First-principles data

With DFT (r2SCAN), we obtain for TlAuS2 (P4bm, #100) a formation energy of -0.25 eV per atom. With DFT (r2SCAN), we obtain for CoZr2N2Se2 (R-3m, #166) (remark: the magnetic order is undecided) a net magnetic moment of 0.00 μB per atom. With DFT (r2SCAN), we obtain for CuNi2S4 (Fd-3m, #227) a bulk modulus of 110 GPa. Calculations on In4Se5S (C2/m, #12) with r2SCAN+rVV10 yield a density of 5.86 g/cm³, an energy above competing phases of 65 meV/atom and a cohesive energy of 3.34 eV/atom.